| formula | theory | result |
|---|---|---|
| Ti5Al2C3(0001) (R-3m)/SrS(100) (Fm-3m) interface | r²SCAN+rVV10 | shortest interatomic distance across the interface 2.53 Å; interface dipole Δ 3.11 eV |
| Pm-3m SmRh(110) on P-3m1 CaZn2P2(0001) | r²SCAN+rVV10 | shortest interatomic distance across the interface 2.48 Å; interface dipole Δ -0.36 eV |
| Pt(100) (Fm-3m)/InPS4(100) (I-4) interface | r²SCAN+rVV10 | shortest interatomic distance across the interface 2.23 Å; interface dipole Δ -0.07 eV |
| Fm-3m HfN(100) on P42/mnm MgF2(100) | r²SCAN+rVV10 | shortest interatomic distance across the interface 2.12 Å; interface dipole Δ -1.42 eV |
| Cmcm CaAg(001) on P6322 CaTa4O11(11-20) | r²SCAN+rVV10 | shortest interatomic distance across the interface 2.20 Å; interface dipole Δ -1.69 eV |
| Bi(01-12) (R-3m)/4H SiC(11-20) interface | r²SCAN+rVV10 | shortest interatomic distance across the interface 2.30 Å; interface dipole Δ -1.01 eV |
| TbMg(110) (Pm-3m)/MgF2(110) (P4_2/mnm) interface | r²SCAN+rVV10 | shortest interatomic distance across the interface 2.39 Å; interface dipole Δ -0.02 eV |
| Cu2SnTe3(010) (Imm2)/CuAlS2(110) (I-42d) interface | r²SCAN+rVV10 | shortest interatomic distance across the interface 2.28 Å; interface dipole Δ -0.81 eV |
| P-3m1 PtSe2(0001) on Ia-3 Sc2O3(110) | r²SCAN+rVV10 | shortest interatomic distance across the interface 2.84 Å; interface dipole Δ 0.39 eV |
| Nb3Sn(100) (Pm-3n)/YN(100) (Fm-3m) interface | r²SCAN+rVV10 | shortest interatomic distance across the interface 2.03 Å; interface dipole Δ 0.98 eV |
| MgGeP2(101) (I-42d)/AgAlSe2(101) (I-42d) interface, lattice match 3 | r²SCAN+rVV10 | shortest interatomic distance across the interface 2.30 Å |
| MnBi(10-10) (P6_3/mmc)/LiCl(100) (Fm-3m) interface | r²SCAN+rVV10 | shortest interatomic distance across the interface 3.39 Å; interface dipole Δ 0.14 eV |
| TiN(100) (Fm-3m)/InN(11-20) (P6_3mc) interface | r²SCAN+rVV10 | shortest interatomic distance across the interface 1.87 Å; interface dipole Δ -1.61 eV |
| Ru(0001) (P6_3/mmc)/Ge2Sb2Te5(0001) (P-3m1) interface | r²SCAN+rVV10 | shortest interatomic distance across the interface 2.57 Å; interface dipole Δ 0.67 eV |
| Hf5Ge3(10-10) (P6_3/mcm)/TiAl3(001) (I4/mmm) interface | r²SCAN+rVV10 | shortest interatomic distance across the interface 2.67 Å |
| Cu3Au(100) (Pm-3m)/SrWO4(001) (I4_1/a) interface | r²SCAN+rVV10 | shortest interatomic distance across the interface 2.08 Å; interface dipole Δ 1.00 eV |
| Pd4S(100) (P-42_1c)/BaSrTi2O6(100) (I4mm) [perovskite (110)] interface | r²SCAN+rVV10 | shortest interatomic distance across the interface 2.17 Å; interface dipole Δ 1.08 eV |
| C(111) (Fd-3m)/LaP(100) (Fm-3m) interface | r²SCAN+rVV10 | shortest interatomic distance across the interface 1.95 Å |
| CoB(110) (Pnma)/SrHBr(001) (P4/nmm) interface | r²SCAN+rVV10 | shortest interatomic distance across the interface 2.46 Å; interface dipole Δ 0.71 eV |
| PrMg(110) (Pm-3m)/LaAlO3(10-14) (R-3c) interface | r²SCAN+rVV10 | shortest interatomic distance across the interface 2.09 Å; interface dipole Δ 0.35 eV |
| Pt(100) (Fm-3m)/In4Te3(010) (Pnnm) interface | r²SCAN+rVV10 | shortest interatomic distance across the interface 2.54 Å; interface dipole Δ 1.53 eV |
| Ba2ZrO4(001) (I4/mmm)/SiO2(001) (I-42d) interface | r²SCAN+rVV10 | shortest interatomic distance across the interface 1.59 Å |
| Pd(111) (Fm-3m)/K2SO4(100) (Pnma) interface | r²SCAN+rVV10 | shortest interatomic distance across the interface 2.46 Å; interface dipole Δ 2.10 eV |
| PtCoO2(0001) (R-3m)/SrAgP(0001) (P6_3/mmc) interface | r²SCAN+rVV10 | shortest interatomic distance across the interface 2.23 Å; interface dipole Δ 0.18 eV |